With r2SCAN+U, we obtain for NaCoF$_6$ [R$\bar{3}$m] an ab-plane hole mass of 3.1 m0 and a c-axis hole mass m$_h$,c of 10 m0.

With r2SCAN+rVV10, we obtain for DBTTF (C$_{14}$H$_8$S$_4$) [Cc] an energy separation between the two highest valence bands of 0.00 eV.

With r2SCAN+rVV10 shifted to the HSE06 gap, we obtain for HeAs$_2$O$_3$ [Fd$\bar{3}$m] a lowest photon energy with direct absorption coefficient α$_{dir}$ ≥ 10 μm⁻¹ of 5.70 eV, a direct optical absorption coefficient α at λ = 589 nm of 0.00 per μm and an ideal solar cell efficiency for a 0.5 μm thick absorber with direct absorption only of 0.0 %.

Calculations on Ag$_4$ZnIn [C2/m] with r²SCAN yield a C$_{44}$ of 48.6 GPa, a C$_{55}$ of 37.9 GPa, a C$_{66}$ of 14.4 GPa, a C$_{15}$ of 13.5 GPa, a C$_{25}$ of 14.3 GPa and a C$_{35}$ of -24.5 GPa.

With r²SCAN, we obtain for CaLaAu4 [I-4m2] a N(E$_F$) including spin-orbit coupling of 0.42 per eV per atom.

Calculations on CaYCu2Ga4 [Amm2] with r²SCAN yield an ω$_p$ of 3.73 eV, an RMS Fermi velocity of 6.20 ×10⁵ m/s, a product of electrical resistivity ρ and carrier mean free path λ of 23.4 ×10⁻¹⁶ Ω m², a lowest plasma frequency ω$_p$ of 3.58 eV, a maximum plasma frequency of 3.89 eV and a best-axis ρλ of 20.5 ×10⁻¹⁶ Ω m².

With r²SCAN, we obtain for Ca$_2$IrPdSn$_4$ [Amm2] a real dielectric function ε$_1$(633 nm) of 0.90 and an imaginary relative permittivity (2nk) at 633 nm of 16.

With r2SCAN+U, we obtain for CsAgFeF$_6$ [Pnma] a D$_{calc}$ of 4.64 g/cm³.